{"compound": "BaPd2Se4", "space_group": "P21/m", "method": "r²SCAN", "net magnetic moment μ [μB per atom]": 0.00}
{"compound": "In17NbSe27", "space_group": "#1", "method": "r²SCAN", "net magnetic moment μ [μB per atom]": 0.00}